formula	system	functional	remark	result
the reaction Ru(CH3C(CH)C(CH2)CH3)(CO)3* → Ru(CO)3* + CH3C(CH)C(CH2)CH3* on Ru(10-15)	-	harmonic transition-state theory on RPBE//rev-vdW-DF2	-	log10(k$_{f}$/s⁻¹) at 200 °C 8.9; log10(k$_{f}$/s⁻¹) at 300 °C 9.6; log10(k$_{f}$/s⁻¹) at 400 °C 10.1; log10 of the reverse rate constant in s⁻¹ at 300 °C, per site at unit coverages 9.1
surface reaction N$_{2}$H$_{4}$(ads) → 2 NH$_{2}$(ads) on Mo(110) with NH preadsorbed at a coverage of 12.5 nm⁻²	1.12 nm² of surface per periodic cell	harmonic transition-state theory on r2SCAN+rVV10//rev-vdW-DF2	the same calculation in rev-vdW-DF2 missed its lab check on clean surfaces' barriers; the barrier may be too high, as the path starts above the reactants' lowest state	log10(k$_{f}$/s⁻¹) at 200 °C 0.3; log10(k$_{f}$/s⁻¹) at 300 °C 2.4; log10(k$_{f}$/s⁻¹) at 400 °C 3.9; log10 of the reverse rate constant in s⁻¹ at 300 °C, per site at unit coverages -19.1; log10 of the probability of reaction per impinging gas molecule at 300 °C, provided the layer does not block it -7.1